Computed values

| crystal | symmetry | case | theory | remark | result |
|---|---|---|---|---|---|
| cubic HfC | No. 225 | diffusion of interstitial Cd | r²SCAN | - | Bader charge on Cd at the saddle point 0.28 e; transition-state cadmium magnetic moment 0 μ_B; relaxation volume at the saddle point 28.6 Å3; minimum Cd-C distance at the transition state 1.99 angstrom; minimum Cd-Hf distance at the transition state 2.30 angstrom |
| self-trapped holes (a peroxide at charge +2) in amorphous Ga-Zn oxide (Ga:Zn = 1:5) | - | within a few Å of an O site at the valence band maximum, originally coordinated to four Zn atoms at 1.90, 1.98, 1.98 and 2.01 Å | DD-PBE0 | a learned potential made the glass; not checked against measurements, and a related check on crystals missed; a single hole may be bound too weakly; one site in one model; includes a lasting rearrangement of the glass | effective correlation energy U -1.08 eV |
| A-type La2O3 | - | Cr_La defect, charge 0, spin 3/2, about Cs symmetry, nucleus: Cr with 4 O at 1.86 to 1.94 Å, part of the defect and with the most spin | PBEsol on HSE06 geometries | - | spin-up minus spin-down electron count in the atom's Voronoi cell 2.660 electrons |
| cubic diamond (C) | - | O_C-S_C, charge +1, spin 1/2, about Cs symmetry, nucleus: O with 2 C at 1.39 Å, part of the defect, 2.02 Å from the atom with the most spin | HSE | - | ¹⁷O Fermi contact term -154 MHz; anisotropic part b of the ¹⁷O hyperfine interaction (A∥ = a_iso + 2b) -12.5 MHz; ¹⁷O C_Q -13.4 MHz; quadrupolar asymmetry parameter η_Q 0.76; spin-up minus spin-down electron count in the atom's Voronoi cell 0.088 electrons; local s-channel spin population (PAW-sphere projection) 0.016 electrons |